r2SCAN+rVV10 gives P63/mmc Sr(0001) on a P-3m1 CaZn2As2(0001) substrate, lattice match 3 a shortest interatomic distance across the interface of 3.11 Å and an interface dipole Δ of -1.11 eV.